DFT results

compound; symmetry; functional; surface energy per unit area [J/m2]
Hf₃GaGd₂N₃(001); C2/m, no. 12; r2SCAN meta-GGA; 1.67